crystal & system & method & remark & result \\
\hline
amorphous SiO2 with 1.4 free OH per nm² & etch step (*O)3Si(OH) + HF(g) + H2O(g) → (*O)3SiF + H2O(g) + H2O(g) (HF replacing OH, with H2O as the proton's relay), at the Si that starts bonded to O at 1.62, O at 1.64, O at 1.64 and O at 1.66 Å, whose 1.62 Å bond breaks, 1.45 nm² cell & HSE06-D3(BJ)//r2SCAN+rVV10 & one patch of a glass that a learned potential made; one site of one small amorphous model; other bonds change too; the surface is metastable, as it has a lower form & calculated band gap Eg of the thin slab after reaction (surface states included, any gas-phase product removed) 6.95 eV; position of the slab's highest occupied electronic level after the step and loss of any gaseous product (vacuum level set to zero) -8.97 eV; E_LUMO of the reacted slab (E_vac = 0, any gas product removed) -2.02 eV \\
wurtzite-phase ZnO(0001) layer between two gold (111) contacts held at the same potential & 8 cation layers thick, fcc Au strained to match the film, abrupt interfaces, single domain, layers numbered along the polarization direction & r2SCAN+rVV10 & not checked against measurements; an electrode reconstructed & out-of-plane polar off-centering of cations relative to anions in cation plane 7 0.61 angstrom; out-of-plane polar off-centering of cations relative to anions in cation plane 8 0.66 angstrom \\
CH3NHCCH2 adsorbed on Co(0001) & - & rev-vdW-DF2 & - & shortest interfacial C–Co bond, adsorbate C to surface Co 1.90 angstrom; shortest interfacial N–Co bond, adsorbate N to surface Co 2.08 angstrom; C–C bond length in the adsorbate 1.43 angstrom; maximum C–N bond distance in the adsorbate 1.47 angstrom \\
wurtzite Al0.75Sc0.25N with Ga on 8.33% of the cation sites & (0001) film at +1% biaxial strain, one quasi-random Al32Sc12Ga4N48 cell & r2SCAN meta-GGA & the same calculation in r2SCAN+rVV10 missed its lab check & in-plane optical dielectric constant (perpendicular to c) 4.89; ε∞ (E ∥ c) 5.10 \\
t-phase HfO2 (P42/nmc) with 6.25% Y (cation-site basis) and 1.56% compensating O vacancies (O-site basis) & epitaxial constraint: polar phase (001), biaxial strain -2%, orientation of lowest energy for this phase, 1 SQS, Hf30Y2O63 & r2SCAN+rVV10 & - & effective coordination number (ECN) of Y 7.8; mean interatomic distance from Y to its bonded neighbors 2.299 angstrom; effective coordination number (ECN) of Hf 6.8; mean interatomic distance from Hf to its bonded neighbors 2.132 angstrom; effective coordination number (ECN) of O 3.5; mean interatomic distance from O to its bonded neighbors 2.142 angstrom \\
amorphous Al2O3 with 7.2 OH per nm² & reaction O-H* + MoO2Cl2 → O-MoO2Cl* + HCl at a full inhibitor layer of HCOOH (bound by HCOOH + OH* → CHO2* + H2O; 4.5 per nm²), less one molecule per cell,, 1.11 nm² cell, gas at 10 Pa & transition-state theory on rev-vdW-DF2//r2SCAN+rVV10 & not checked against measurements; an unconfirmed saddle; one patch of a glass that a learned potential made; the slab has a lower form; with estimated vibrations & log10 of the net rate per site in s⁻¹ at 250 °C, ignoring competing reactions -5.7; log10 of the net rate per site in s⁻¹ at 400 °C, ignoring competing reactions -4.5; log10 of the net rate per site in s⁻¹ at 550 °C, ignoring competing reactions -3.7 \\
rock-salt HfN & DFT-r2SCAN optimised crystal structure & LAK + Boltzmann transport with a constant mean free path & the same calculation in r2SCAN missed its lab check & 295 K ordinary Hall coeff. (low field, − for electrons, + for holes) -1.18 ×10⁻¹⁰ m³/C \\
dissociative ionization of gaseous TaHCl into TaCl + H⁺ + 2 e⁻ by electron impact & - & r2SCAN-D4//ωB97X-D3(BJ) & not checked against measurements; includes a large, rough spin-orbit shift; a ground state's spin is unsure & 0 K thermochemical limit for the reaction 16.77 eV \\
V_O containing one H in amorphous In_5Ga_1Zn_6O_x & per-site values, averaged & HISS + transition-state theory with r2SCAN prefactors & a learned potential made the glass; not checked against measurements; in r2SCAN it would probably ionise first at some sites & common logarithm of the jump frequency in s⁻¹, lowest-barrier step from H on a metal to a hydroxyl group, charge +1, 100 °C -4.2; common logarithm of the jump frequency in s⁻¹, lowest-barrier step from H on a metal to a hydroxyl group, charge +1, 250 °C 0.7; common logarithm of the jump frequency in s⁻¹, lowest-barrier step from H on a metal to a hydroxyl group, charge +1, 400 °C 3.5 \\
single gas-phase pair of neutral N and Xe atoms & head-on impact, CM-frame energies, lowest electronic state obtained & scalar-relativistic r2SCAN & not checked against measurements & distance of closest approach r0 at E = 1 eV 2.301 angstrom; distance of closest approach r0 at E = 3 eV 1.746 angstrom; distance of closest approach r0 at E = 10 eV 1.431 angstrom; distance of closest approach r0 at E = 30 eV 1.194 angstrom; distance of closest approach r0 at E = 100 eV 0.934 angstrom; distance of closest approach r0 at E = 300 eV 0.682 angstrom \\
amorphous HfO2 with 6.7×10¹⁴ OH/cm² & reaction Hf(NEtMe)4 → HfC12H32N4(H)* (in which the surface's O-H bond parts, with what it took from the surface in brackets; Hf(NEtMe)4 = tetrakis(ethylmethylamido)hafnium) at a full inhibitor layer of trimethoxy(propyl)silane (bound by Si(nPr)(OMe)3 + H* → SiC5H13O2* + CH4O; 2.5 per nm²), less one molecule per cell,, A = 1.19 nm², P = 10 Pa & transition-state theory on HSE06-D3(BJ)//r2SCAN+rVV10 & not checked against measurements; crowded by its periodic images; one patch of a glass that a learned potential made; the product can fall back, so it assumes a further step that takes 1 s; with estimated vibrations & log10 of the net rate per site in s⁻¹ at 150 °C, ignoring competing reactions -11.1; log10 of the net rate per site in s⁻¹ at 250 °C, ignoring competing reactions -12.9; log10 of the net rate per site in s⁻¹ at 350 °C, ignoring competing reactions -14.1 \\
the reaction HI* + Cl* → HCl* + I* on Ru(0001) & - & RPBE//rev-vdW-DF2 & a lower minimum lies just before the saddle & activation barrier with respect to the separately adsorbed reactants 0.16 eV \\
NH3 adsorbed on a bare Cu2O(111) slab & adsorbed without dissociation, 0.81/nm² & r2SCAN+rVV10 & - & E_slab+ads − E_slab − E_ads,free -1.61 eV \\
gas-phase reaction AlEt3(PMe3) → AlEt3 + PMe3 & - & a collision-limit estimate on ωB97M(2)//PBE0-D3(BJ) & not checked against measurements & log10 k∞ (s⁻¹), upper bound, 200 °C 8.7; log10 k∞ (s⁻¹), upper bound, 300 °C 10.5; log10 k∞ (s⁻¹), upper bound, 400 °C 11.7 \\
tetragonal ZrO2 & Ba substitutional on Zr, chemical potentials referenced to the elemental phases & rev-vdW-DF2 with HSE06 band edges & not checked against measurements & formation energy with the Fermi level at midgap 5.19 eV; favored charge state for the Fermi level at the gap center -2 e \\
Pca21-phase Hf0.5Zr0.5O2 doped with 6.25% La and 6.25% Y (cation-site basis) and containing 3.12% compensating O vacancies (O-site basis) & cell relaxed to zero stress, single Hf14Zr14La2Y2O62 SQS, all units switched together through Pbcm, oxygen penetrating the cation planes & r2SCAN+rVV10 & - & average displacement of the anions with respect to the cations 0.782 angstrom; mean effective charge of an anion over its switching displacement -2.00 e \\